Computed values

Q: What does r2SCAN give for Ca/Ti co-substituted wurtzite Al0.67Sc0.33N with cation-site fractions of 8.33% Ca and 8.33% Ti (stress-free, Al24Sc16Ti4Ca4N48 SQS supercell, one configuration, monodomain) (remark: not checked against measurements)?
A: The C11 is 269 GPa, the C12 is 147 GPa, the C13 is 127 GPa, the C33 is 165 GPa and the C44 is 95 GPa.

Q: What does r2SCAN give for an O atom (bonded to 1 Ga and 3 Zn; 2.96 Å from the defect) at an O vacancy with one H 4.2 Å away (charge -1; as H on metal; the missing O was bonded to 1 In and 3 Zn; the metals nearest to the vacant site are Ga at 1.5 Å, In at 1.8 Å, Zn at 2.5 Å, Zn at 2.6 Å and Zn at 3.3 Å) in amorphous indium gallium zinc oxide with an atomic ratio of In:Ga:Zn = 1:1:4 (remark: such values missed their lab check; a learned potential made the glass; metals trap two of the electrons, and in HSE06 such forms are almost never as stable as charge +1; the sign means little, as η is near 1)?
A: The electric quadrupole coupling constant C_Q of the O-17 nucleus is -3.02 MHz and the EFG asymmetry parameter η is 0.99.

Q: What does r2SCAN with HSE06 band edges give for Pd on Sr's site in cubic SrTiO3 in Pm-3m (with the pure elements as reservoirs) (remark: not checked against measurements)?
A: The formation energy with the Fermi level at midgap is 7.58 eV and the favored charge state for the Fermi level at the gap center is 0.00 e.

Task: estimate the r2SCAN+rVV10 result for a slab model of the orthorhombic Pca21 HfO2 (100) surface (free-standing, 6 cation layers) (1×2 surface cell, polar axis c, bare, 1 Ta and 1 N replacing Hf and O respectively per 51 Å² cell, dopants one cation layer beneath the surface) (remark: not checked against measurements; the doped film is only metastable).
Answer: Ta incorporation energy (source: monoclinic TaON, sink: monoclinic HfO2) 0.372 eV per Ta and change in vacuum-level discontinuity on dopant incorporation (surface near the dopants minus remote surface) -0.12 eV

Q: What does HSE06 give for an In vacancy with added H near the interface of amorphous HfO2 on amorphous In2O3 (0.8 Å into the amorphous In2O3 from interface 1) (remark: one site in one model; a metastable level; the glass itself may hold the carrier; involves a charge at which the stack's own anions bond to each other; this method missed its lab check)?
A: The (+2/+1) charge transition level above the a-In2O3 VBM is 1.62 eV.

Q: What does PBE0-D3(BJ)/SMD//B3LYP-D4 give for the aqueous cleavage of the Ta-O bond of TaO(OH)2-OTaO(OH)2 (a cluster model of Ta2O5) by F⁻ (1 further explicit water, etchant at 1 mol/L, a path on which the metal first binds the new group) (remark: this method missed its lab check; includes the metal's uptake of water; the metal may hold too few waters; with so few waters the separated reactants lie too high, so the etchant seems too reactive; forms with a further bridge, which can be much lower, were left out)?
A: The G(reactant complex) − G(separated reactants) at 25 °C is -42.4 kJ mol⁻¹, the ΔG of the intermediate vs. separated reactants (bond intact, new ligand other than H2O on the metal, 25 °C) is -91.6 kJ mol⁻¹, the Gibbs free energy change ΔG on going from the separated reactants to the second TS (Ta–O scission) at 25 °C is -48.5 kJ mol⁻¹ and the ΔG(separated reactants → product complex) at 25 °C is -55.5 kJ mol⁻¹.

Task: estimate the PBEsol result for Pt randomly substituted for Ru in RuAl in Pm-3m (concentration 24% on the ruthenium sublattice, 11.8 per 100 sites overall).
Answer: rms displacement u_rms of atoms from their lattice sites 0.06 angstrom and largest principal strain against the perfect crystal at equal volume, in any cell, uncertain by up to 2 points 0.2 %

Task: estimate the r2SCAN result for NiAl in Pm-3m (sheared along [1-10] on (110), cell otherwise free to relax).
Answer: relative volume change at 21% shear strain 0.8 %, relative volume change at 24.5% shear strain 1.0 %, relative volume change at 28% shear strain 1.2 %, relative volume change at 31.5% shear strain 1.4 %, relative volume change at 35% shear strain 1.7 % and relative volume change at 38.5% shear strain 2.0 %

Q: What does PBEsol on HSE06 geometries give for nickel incorporated on the titanium sublattice in anatase TiO2 (charge -2, spin 1, about D2d symmetry, nucleus: Ni with 6 O at 2.01 to 2.09 Å, part of the defect and with the most spin) (remark: transition-metal guests' couplings missed their lab check; the orbital term is left out, and may be large)?
A: The dipolar hyperfine parameter T for ⁶¹Ni (A∥ = A_iso + 2T) is 0.39 MHz.

Q: What does harmonic transition-state theory on rev-vdW-DF2 give for the reaction CH3* → CH2* + H* on Al-terminated Al3Ti(110) precovered with 8.6 CH3 per nm² (supercell area of 1.4 nm²) (remark: this method missed its lab check on clean surfaces' barriers; the surface itself rearranges; the layer rearranges into a lower form than its reference; an adsorbed state may be short-lived; the layer has a lower arrangement that the search missed; the layer is metastable; only an estimate, as no saddle converged; may be too fast, as any rise to the separated fragments isn't counted)?
A: The lg(k_rev/s⁻¹) at 300 °C, site-normalised, unit coverages is 3.2.

Q: What does r2SCAN give for tetragonal (P42/nmc) HfO2 with La on 3.12% of the cation sites and P on 3.12% of the cation sites (stress-free, one quasi-random Hf30LaPO64 cell) (remark: not checked against measurements; the tetragonal cell is distorted, and is tetragonal only on average)?
A: The shortest axis of the pseudocubic unit cell is 5.083 angstrom, the middle pseudocubic lattice parameter is 5.088 angstrom and the largest pseudocubic lattice parameter is 5.221 angstrom.

Q: What does LC-ωPBE-D3(BJ)/SMD//B3LYP-D4 with no outer waters give for the aqueous conversion of [Hf(C4H6NO4)(OH)3(H2O)2] (distorted octahedral, singlet, ligand bound by 1 carboxyl O, protonated at amine N) to [Hf(C4H6NO4)(OH)3(H2O)] (octahedral, singlet, ligand bound by 2 carboxyl O, protonated at amine N) (balanced by liquid water; ligand, in any protonation state: L-aspartate) (remark: not checked against measurements)?
A: The standard-state Gibbs free energy change (25 °C) is 4.2 kJ mol⁻¹.